With PBEsol, we obtain for the (001) surface plane of PbO2 (#12) (t_film = 8.4 Å) an electron affinity (EA) of 7.17 eV. Calculations on the (100) surface plane of Sc2Ru3In (#65) (t_film = 6.6 Å) with MS-B86bl yield a mean density of states in a window of roughly ±0.2 eV centred on EF of 1.036 states/eV per atom. Calculations on cuprite Cu2O with HISS yield a computed smallest valence-to-conduction band gap at the same k-point of 2.853 eV. Measurements on it find a band gap of 2.0 eV (bulk). Calculations on W2Mo2Si6GeC9 (#160) (middle pair) with r²SCAN (remark: doubtful: the reference from which the result counts may be unsound) yield an energy change ΔE on forming the pair from isolated defects of -2.709 eV. Calculations on phosphorus-site silicon (Si(P)) in Zn2PBr (#122) (substituted fraction x = 1/10) with HSE06 yield a computed widest DOS gap near the Fermi level EF of 1.820 eV, a computed energy separation between the highest filled and lowest empty states of 0.000 eV, a net magnetic moment of the simulation cell (spin only) of 1 μ_B and a largest atomic spin magnetic moment of 0.249 μ_B. Calculations on a neutral vacancy on the indium sublattice (V(In)) in InGa3S4 (#160) (32 atoms per supercell) with r2SCAN+D3(BJ) (remark: doubtful: the moment doesn't fit the electron count, so bands are partly filled on this k-mesh) yield a net magnetic moment of the simulation cell (spin only) of 0.778 μ_B and a largest atomic spin magnetic moment of 0.218 μ_B. With HSE06, we obtain for the (110) surface plane of PtPd3Au2 (#123) (t_film = 11.9 Å) a mean density of states in a window of roughly ±0.2 eV centred on EF of 0.698 states/eV per atom. With SevenNet-l3i5 (machine-learned potential), we obtain for the (11-20) surface of CdSnS2 (P63mc) (4.0 Å film) a surface energy of 0.17 J/m^2. Calculations on magnesium-site silver (Ag(Mg)) in Ca2MgZn3 (#194) (substituted fraction x = 1/6) with SG4 yield a mean density of states in a window of roughly ±0.4 eV centred on EF of 0.537 states/eV per atom. With AM05, we obtain for Zr2V3Al (R-3m) a mean density of states in a window of roughly ±0.4 eV centred on EF of 1.556 states/eV per atom. With r²SCAN, we obtain for a neutral vacancy on the boron sublattice (V(B)) in HfZr2B6 (#162) (27-atom simulation cell, with respect to the elemental phases) an E_form of 3.55 eV. Calculations on La3IrSn3Ge2 (P-62m) with r²SCAN yield a heat of formation of -0.78 eV per atom. Calculations on the (11-20) surface of Cd4ZnS4Se (R3m) (4.1 Å film) with LDA yield a VBM depth below vacuum of 6.13 eV. With HSE06, we obtain for the (100) surface plane of NbPt6Ni2 (#12) (t_film = 5.5 Å) a computed VBM–CBM gap of 0.00 eV. With LDA, we obtain for the (110) surface plane of ScTiCo2 (#123) (t_film = 4.2 Å) a net spin moment of 0.00 μ_B/atom. With HSEsol, we obtain for platinum-site lead (Pb(Pt)) in Pt2Si (#139) (substituted fraction x = 1/16) a mean density of states in a window of roughly ±0.4 eV centred on EF of 0.242 states/eV per atom. With HSE06, we obtain for the (10-10) surface plane of Ca2Cu3Zn (#194) (t_film = 9.2 Å) (remark: doubtful: it includes the strain energy of another functional's geometry) a surface energy of 0.62 J/m^2. Calculations on a (110) slab of IrCoCuAl (~8 Å thick, outermost Al replaced by Ni) with LDA yield a mean density of states in a window of roughly ±0.2 eV centred on EF of 1.162 states/eV per atom, a spin polarization near the Fermi level of -43.05 % and a largest atomic spin magnetic moment of 1.722 μ_B. Calculations on indium-site silicon (Si(In)) in Sc6In2O (#225) (substituted fraction x = 1/8) with r2SCAN+SOC (remark: doubtful: it includes the strain energy of another functional's geometry) yield a ΔE_sub of 0.08 eV. Calculations on tellurium-site lutetium (Lu(Te)) in beta-TeO3 (Lu doping level: 12.5%) with r²SCAN yield a net magnetic moment of the simulation cell (spin only) of 3 μ_B and a largest atomic spin magnetic moment of 0.301 μ_B. Calculations on the (010) surface of LiFeAl2O6 (C2/m) (12.6 Å film) with HSE06 (remark: not the ground state) yield a VBM depth below vacuum of 7.38 eV. With r²SCAN, we obtain for the neutral oxygen self-interstitial (O(i)) in MnWO4 (#63) (36 atoms per supercell) (remark: not the ground state; doubtful) a computed widest DOS gap near the Fermi level EF of 0.843 eV. Calculations on the (010) surface of KCNS (Pbcm) (6.6 Å film) with vdW-DF-C09 yield a VBM depth below vacuum of 5.97 eV. With PET-OMAD-S (machine-learned potential), we obtain for the (100) surface plane of BaCuSi (#129) (t_film = 8.3 Å) a surface energy of 0.64 J/m^2. With r²SCAN, we obtain for the neutral lanthanum self-interstitial (La(i)) in LaRh2P2 (#154) (30 atoms per supercell) a max. displacement of host atoms of 1.276 angstrom. With r²SCAN, we obtain for Y2SiGe2 (#12) a mean density of states in a window of roughly ±0.4 eV centred on EF of 0.308 states/eV per atom and an Y2Ge3–Y2Si3 mixing energy (Immm endmembers as reference) of 18.22 meV atom⁻¹. Calculations on manganese-site iron (Fe(Mn)) in Na2MnGeO4 (#7) (substituted fraction x = 1/4) with r2SCAN+rVV10 yield a computed widest DOS gap near the Fermi level EF of 1.420 eV and a computed energy separation between the highest filled and lowest empty states of 0.000 eV. Calculations on boron-site carbon (C(B)) in TiMoB4 (#191) (substituted fraction x = 1/16) with PBEsol yield a mean density of states in a window of roughly ±0.4 eV centred on EF of 0.363 states/eV per atom. With PET-MAD-S 1.6 (machine-learned potential), we obtain for WTiSiGe3 (#5) (remark: without LO-TO splitting) a top zone-centre optical mode of 337 cm⁻¹. With HSE06, we obtain for carbon-site phosphorus (P(C)) in YRu2Zn2C (#123) (substituted fraction x = 1/4) a ΔE_sub of -1.56 eV. With r2SCAN+SOC, we obtain for the (100) surface plane of CaHf2Ir2 (#139) (t_film = 6.6 Å) a surface energy of 1.76 J/m^2. With PET-OMat-S (machine-learned potential), we obtain for Pt2NiAl3 (#160) a bulk modulus K of 132 GPa.